DFT results

r²SCAN + Boltzmann transport run on thin melt-quenched SiOCH film on fcc Ir(100), layer of 47 atoms per nm², mean of 2 samples, 118 Å² surface cell (remark: this method missed its lab check; a learned potential made the layer) finished: complement of the specularity parameter, 1 - p (0 for specular scattering) = 0.614, thickness-normalized surface resistivity contribution, Δρ·t per surface, thick film = 4.55 μΩ cm nm